First-principles data

| Compound | Symmetry | System | Functional | Remark | Result |
|---|---|---|---|---|---|
| HfVO4 | P2/c | (010) surface, 5.1 Å film | PBEsol | - | surface energy γ 0.75 J m-2 |
| LaYSeS | R3m | - | PET-OMat-S (machine-learned potential) | - | Voigt–Reuss–Hill shear modulus 32.99 GPa; polycrystalline Young's modulus (Hill) 86.44 GPa; c11 113.6 GPa; c12 46.07 GPa; c13 65.27 GPa; c33 103.2 GPa |
| Ba2ScO4 | I4/mmm | (001) surface, 19.8 Å film | r²SCAN | - | surface energy γ 0.53 J m-2 |
| orthorhombic ruthenium diboride | - | In_Ru defect, 1 out of 8 | LDA | doubtful: it includes the strain energy of another functional's geometry | energy of substitution 5.09 eV |
| (1 1 0) tetragonal BaLa2Zn3 surface | P4/mmm | film thickness 5.3 Å | r²SCAN | - | workfunction 2.76 eV |
| (11-20) rhombohedral Ag5Cu3 surface | R3m | film thickness 4.2 Å | EV93 | - | workfunction 3.60 eV |
| (11-20) rhombohedral Tl2MnSnCl6 surface | R-3 | film thickness 14.8 Å | HSE06 | not the ground state | calculated VBM–CBM gap 3.50 eV |
| monoclinic La2Cu2Ga | C2/m | Ga_Cu⁰ defect, relative to the pure elements, supercell of 35 atoms | WC | doubtful: it includes the strain energy of another functional's geometry | formation energy -0.73 eV |